Formula & Space group & Case & Functional & Remark & Result \\
\hline
tetragonal Ba-Rh-Sn compound BaRh₄Sn₆ (001) & I4̄2m, tetragonal & thickness t = 4.8 Å & optB88-vdW & - & density of states within about 0.2 eV of the Fermi level 0.598 states/eV per atom \\
monoclinic Co-Ni compound CoNi₂ (010) & C2/c, monoclinic & thickness t = 11.0 Å & MEAM (force field) & - & surface energy 2.0 J/m² \\
TaNb6C3N4 & Cm & O substituting for N (site 4 of 4), 1 in 12 & HSE06 & - & density of states within about 0.4 eV of the Fermi level 0.365 states/eV per atom \\
orthorhombic Sc-Ir-Ag compound Sc₆IrAg₅ (010) & Cmmm, orthorhombic & thickness t = 7.1 Å & r2SCAN & - & surface energy 1.2 J/m² \\
monoclinic RhNbSe₂Te₂ & Pm, monoclinic & - & LDA+SOC & - & density of states within about 0.2 eV of the Fermi level 0.200 states/eV per atom \\
BaLa5S8 & I-4 & neutral Ba-on-La antisite (site 1 of 2), 28-atom cell & r2SCAN & - & density of states within about 0.4 eV of the Fermi level 0.558 states/eV per atom \\
monoclinic Sn₄S₅SeTe₂ & Pm, monoclinic & As_S defect (site 5 of 5), 1 out of 10 & r2SCAN+D3(BJ) & - & density of states within about 0.4 eV of the Fermi level 0.198 states/eV per atom \\
SrSiAs2O8 & C2/m & - & r2SCAN & - & shortest distance between two atoms 1.654 Å \\
trigonal Hf₃PdNiAuAl₃ & P3, trigonal & V_Hf⁰ defect, 27-atom cell, μi = μi(pure element) & PBEsol & - & defect formation energy 2.9 eV \\
trigonal CaMg₂AsSb (112̄0) & P3m1, trigonal & thickness t = 13.5 Å & HSE06 & - & computed band gap 1.7 eV \\
monoclinic RbGeF₂Cl (010) & P2₁/m, monoclinic & thickness t = 9.0 Å & vdW-DF-C09 & doubtful: it includes the strain energy of another functional's geometry & surface energy 0.3 J/m² \\
monoclinic Ni-Al compound Ni₄Al & C2/m, monoclinic & Si_Al defect, 1 out of 6 & SevenNet-0 (machine-learned potential) & - & substitution energy -0.1 eV \\